Computed values

We ran DFT-HSE06 on a Sb_P center (site 2 of 5) in beryllium phosphide (BeP2) (C2/c) (6.25% Sb-doped) and found that its lattice parameter a is 10.14 angstrom, its b is 10.14 angstrom, its lattice constant c is 7.973 angstrom, its mean dopant–neighbour distance over the 4 closest atoms is 2.407 angstrom and its change in average atomic volume is 3.604 %.
We ran DFT-PBEsol on a Sn_Ca center in titanite-type CaGe2O5 (C2/c) (1-in-4 replacement) and found that its substitutional energy is 4.93 eV.